Compound  System  Method  Remark  Absolute in-plane polar displacement of the cations with respect to the anions at mid-film [Å]  mid-film cation–anion polar displacement (out-of-plane magnitude) [Å]
vacuum-separated Hf$_{0.5}$Zr$_{0.5}$O$_2$ (101) slab containing 5 cation planes and constructed from the tetragonal structure (space group P42/nmc)  indexed on a 3.6 × 3.6 × 5.2 Å cell, Hf and Zr in alternate planes, with 4 × (O added as a peroxide) on each face per 45 Å² cell  r2SCAN+rVV10  not checked against measurements; it may have no barrier to the lower form; only metastable  0.050  0.001